According to HISS, NiLuZn (space group P-62m) has a calculated band-gap energy of 0.0 eV. At the rVV10 level, O (oxygen) (space group Cmcm) (at p = 3 GPa) shows an atomic volume of 10 Å³/atom.